1. NaLiWO4 (P4122): r2SCAN self-trapping energy E_ST of a hole 0.80 eV, self-trapped hole level depth 2.25 eV
2. YGeO (#129): r2SCAN V/N 18 A^3/atom
3. ordered CaHg2.5Cd2.5O6HCl (#11): HSE06+D3 calculated smallest direct gap 2.85 eV, calculated fundamental gap including spin–orbit effects 2.87 eV, ρ_calc 7.11 g/cm3, formation energy with respect to competing phases 9 meV atom⁻¹
4. Al4Sn3Ta3S20 (#1), (011) surface: r2SCAN surface energy σ 0.1 J/m^2
5. LuF3 (#165), (10-11) surface: r2SCAN surface energy σ 0.8 J/m^2
6. Sr3Cr4P4 (#139): r²SCAN+rVV10 E_f -0.8 eV atom⁻¹
7. alpha-eucryptite (LiAlSiO4) (R3): r2SCAN calculated bandgap 5.9 eV
8. Be2BPN4 (I-4), (102) surface: r2SCAN (remark: may be polar) surface energy σ 2.8 J/m^2
9. LuIn3O6 (#147): r2SCAN bulk modulus B 173 GPa
10. Zr2Ni6Rh (#12), (011) surface: r2SCAN surface energy σ 2.3 J/m^2
11. orthorhombic YPdAl: r2SCAN magnetization M 0.0 μB per atom
12. HgV2O6 (#2), scheme: MBD-FI, parts: layers: HSE06 without dispersion (on r²SCAN+rVV10's structures) HSE06 exfoliation energy without dispersion correction 6.9 meV Å⁻²
13. CuScS2 (P3m1): r²SCAN+rVV10 bulk modulus B 94 GPa
14. Al3BC3 (#161), (11-20) surface: r2SCAN E_vac − E_VBM 4.7 eV
15. PdHf15O32 (#5), (100) surface: r2SCAN surface energy σ 2.0 J/m^2
16. ordered Mg0.2Cd0.8O (#139): r²SCAN+rVV10 magnetization M 0.0 μB per atom
17. TaIr4Sn (#139), (001) surface: r2SCAN work function 4.1 eV
18. CuPt-type PtAg: PBEsol calculated bandgap 0.0 eV
19. YBiAl2O6 (Pmn21), interstitial Li: the study of a defect (r²SCAN, against HSE06's band edges, with one trapped carrier's self-interaction removed) defect formation energy at mid-gap under the most favorable growth conditions 3.39 eV, interstitial E_f at E_F = E_g/2 (elemental chemical potential) 0.96 eV
20. LiSc2Te4 (#227), (100) surface: RPBE CO adsorption energy (RPBE) -0.48 eV, COOH adsorption energy (RPBE) -0.19 eV, E_ads(CO) − E_ads(COOH) (RPBE) -0.29 eV
21. Fe4Ir3Al (P21/m), (001) surface: RPBE (remark: on (001), next to Fe and Ir) dissociative adsorption barrier of gas-phase CO (RPBE) 1.09 eV, RPBE activation energy for CO* dissociation 3.01 eV, RPBE transition-state energy for CO dissociation 1.09 eV
22. YCdScTe4 (#74): r²SCAN+rVV10 E_f -1.2 eV atom⁻¹
23. Ta5HgBi2 (#123): r2SCAN magnetization M 0.0 μB per atom
24. K3AsO3 (P213): r²SCAN+rVV10 ρ_calc 3.03 g/cm3, formation energy with respect to competing phases -47 meV atom⁻¹, atomisation energy per atom 3.82 eV atom⁻¹
25. Ho2Mn2O7 (Imm2): r²SCAN+U shear modulus μ 102 GPa, tensile modulus 260 GPa
26. Mg8Al11Sn8As27 (#82), Ge replacing Al (Ge(Al)): a hydrogen-like model (on r²SCAN+rVV10's band mass) (remark: a hydrogen-like estimate) Ge donor level below the conduction band minimum 0.01 eV, ionization energy of the deepest defect level, measured from the nearer band edge 0.01 eV
27. Ba4Sr4Ca4H5F19 (#111), Na replacing Ca (Na(Ca)): derived from HSE06, and from the study of a defect (r²SCAN, against HSE06's band edges) impurity acceptor level depth, measured from the closest band edge 2.02 eV
28. RhPd3ZnIn3 (#166): r2SCAN bulk modulus B 148 GPa
29. Pd6HgAl (Fm-3m): r2SCAN V/N 15 A^3/atom
30. HgSe (#6): r²SCAN+rVV10, with faces that a learned potential relaxed and DFT didn't energy of formation of a 5 nm nanocrystal based on surface slabs optimised with an ML potential instead of DFT -0.105 eV atom⁻¹
31. Bi7Cu8P16TeSe48 (#5): r²SCAN+D4 E_f -0.2 eV atom⁻¹
32. Ti2Mo2GeC3 (#194), (0001) surface: r2SCAN work function 5.0 eV